First-principles data

Task: estimate the PBEsol at r2SCAN's lattice result for an In vacancy next to In-site Si in InP (q = -2, point group Cs) (remark: further local modes may be missing).
Answer: average distance between the defect Si and its 4 neighbouring P atoms in a supercell of 64 lattice sites sampled at a single k-point 2.320 Å